Crystal  Symmetry  System  Theory  Result
Al3Ni2Pd  #123  -  optB86b-vdW  density of states within about 0.2 eV of the Fermi energy 0.389 states/eV per atom
SrCaGa2  -  (010) film, about 8 Å thick (on the ordered crystal's own axes), with Ba for the outermost Ca  DFT (PBEsol)  density of states within about 0.2 eV of the Fermi energy 0.823 states/eV per atom
GaNi7P2 (100) surface  #139  3.6 Å film  HSE06 hybrid DFT  density of states within about 0.2 eV of the Fermi energy 0.348 states/eV per atom
SrNi2Si2N  I4/mmm  (100) surface, 5.7 Å film  DFT (PBEsol)  density of states within about 0.2 eV of the Fermi energy 0.425 states/eV per atom
Mo6V (0001) surface  #166  12.6 Å film  r2SCAN meta-GGA  density of states within about 0.2 eV of the Fermi energy 0.808 states/eV per atom
TiWHf2O8 (010) surface  #44  10.1 Å film  DFT-LDA  density of states within about 0.2 eV of the Fermi energy 0.462 states/eV per atom; spin polarization around the Fermi energy 1.13 %; highest spin magnetic moment among all atomic sites 0.124 μ_B
NiCoFe (001) surface  #62  11.2 Å film  DFT (PBEsol)  density of states within about 0.2 eV of the Fermi energy 0.993 states/eV per atom; spin polarization around the Fermi energy -66.56 %; highest spin magnetic moment among all atomic sites 2.936 μ_B
Ga2La3Ge4  -  (001) slab, about 8 Å thick (on the ordered crystal's own axes)  GAM  density of states within about 0.2 eV of the Fermi energy 0.526 states/eV per atom
Ti2Pd2Sn  R-3m  (0001) surface, 14.2 Å film  r2SCAN meta-GGA  density of states within about 0.2 eV of the Fermi energy 0.549 states/eV per atom; spin polarization around the Fermi energy 47.00 %; highest spin magnetic moment among all atomic sites 0.910 μ_B
SnAgSc (10-10) surface  #186  3.9 Å film  TASK  density of states within about 0.2 eV of the Fermi energy 0.519 states/eV per atom
Pd6LaTe2 (100) surface  #107  6.2 Å film  HSE06 hybrid DFT  density of states within about 0.2 eV of the Fermi energy 0.412 states/eV per atom
ScY2Mg3 (110) surface  #123  10.4 Å film  DFT (PBEsol)  density of states within about 0.2 eV of the Fermi energy 1.397 states/eV per atom
CuPt2Co  #160  -  DFT (PBEsol)  density of states within about 0.2 eV of the Fermi energy 0.829 states/eV per atom; ⟨vF⟩ 4.176 10⁵ m/s; spin polarization around the Fermi energy -48.91 %; Voigt–Reuss–Hill shear modulus 96.54 GPa; VRH-averaged elastic modulus E 255.1 GPa; elastic constant C11 432.6 GPa
Zn3Cu2AuHf3 (10-10) surface  #189  6.0 Å film  r2SCAN meta-GGA  density of states within about 0.2 eV of the Fermi energy 1.098 states/eV per atom
Pt4Cu  I4/m  (100) surface, 9.1 Å film  r²SCAN+rVV10  density of states within about 0.2 eV of the Fermi energy 1.378 states/eV per atom
NiPt3Fe4  #123  -  DFT-LDA  density of states within about 0.2 eV of the Fermi energy 0.733 states/eV per atom; spin polarization around the Fermi energy -44.67 %; highest spin magnetic moment among all atomic sites 2.808 μ_B